Calculated properties

[optB86b-vdW] a bilayer of α-In2Se3 (fourfold side down) on α-In2Se3 (fourfold side up) in AcBbA AbBcA stacking, at -1% biaxial strain, sites lettered from the bottom, anions in capitals (remark: not checked against measurements; a layer's own planes slip at some shifts, so it may keep its form only by symmetry; sensitive to the choice of valence shells): stacking energy relative to AcBbA BcCaB = 92.30 meV per unit cell, perpendicular distance between facing atomic planes of neighbouring layers = 3.803 Å